Computed values

HSE06 gives triclinic C13H15N5O2S (P-1, triclinic) a computed band gap of 3.88 eV. r²SCAN+rVV10 gives Ag2MnGeTe4 (Pmn21) a computed band gap of 0.49 eV.